DFT results

hydroxylated β-Ga2O3(010) with 5.8 terminal and 5.8 bridging OH/nm², reaction O-In(NMe2)2* + H2O → O-In(NMe2)(OH)* + HNMe2 (co-reactant's ligand exchange; following O-H* + In(NMe2)3 → O-In(NMe2)2* + HNMe2; the grafted In is bonded to one O and two OH of the surface), 1.37 nm² simulation cell
functional: r²SCAN+rVV10
ΔE_ZPE of adsorption, prior to reaction: 0.15 eV

Si2N2O (Cmc21), vanadium substituting for Si, global-minimum configuration found for each charge state
functional: DD-r²SCAN
remark: not checked against measurements
(+/0) defect level above the top of the valence band: 2.15 eV
dε(+1/0)/dP, referenced to the VBM: 27 meV/GPa
pressure coefficient of the energy separation from the (+1/0) level up to the CBM: 36 meV/GPa